First-principles data

[r²SCAN] CeNiIn in P-62m: mean net atomic charge of Ce from Bader analysis = 1.29 e, mean net atomic charge of Ni from Bader analysis = -0.96 e, mean net atomic charge of In from Bader analysis = -0.33 e